Calculated properties

Calculations on ordered Sn0.5Ge0.25Si0.25 (C2, No. 5) (-1.2% axial strain in the [100] direction) with GFN1-xTB (tight binding) (remark: without LO-TO splitting) yield a highest zone-center phonon frequency of 461 cm-1.
Calculations on Ga4AlP5 (Imm2) with M05-2X yield a calculated band gap of 4.1 eV.
With optB88-vdW, we obtain for ordered AgZn0.5Cd0.5 (I-4m2, No. 119) a density of states within about 0.2 eV of the Fermi level of 0.244 states/eV per atom and a mean Fermi velocity of 12.85 10⁵ m/s.
With SCAN+rVV10, we obtain for In3P2As (I-4m2, No. 119) a hole mass (harmonic mean over directions) of 0.110 m_e.